First-principles data

## 4H-SiC (P63mc), Sc–P defect pair (ScSi–PSi), 4H polytype, charge +1, spin 1/2, on the quasi-cubic site of Si and the quasi-cubic site of Si, about C1 symmetry, nucleus: C with 3 Si at 1.86 to 1.88 Å and 1 Sc at 2.15 Å, with the most spin
HSE06 results
A_iso(¹³C): 55.7 MHz
¹³C anisotropic hyperfine parameter b (A∥ = a + 2b): 50.9 MHz
net unpaired spin inside the atomic Voronoi polyhedron: 0.532 electrons
s contribution to the site's PAW-sphere spin magnetisation: 0.017 electrons
integrated p spin density inside the atomic PAW sphere: 0.288 electrons